First-principles data

r2SCAN on r2SCAN+rVV10 geometries run on pristine (-111) facet of m-HfO2, surface Hf atom (bonded to 6 O, and to N of the adsorbate; 0.8 Å below the adsorbate-free surface's top heavy atom) beside the adsorbed product of the step SiH2(NEt2)2 → SiH2(NEt2)* + NEt2*, adsorbate coverage of 0.76 per nm² (remark: the product may have lower forms) finished: Bader charge of Hf (ground state) = 2.61 e, Bader charge of Hf (with the core hole, counting its charge) = 2.69 e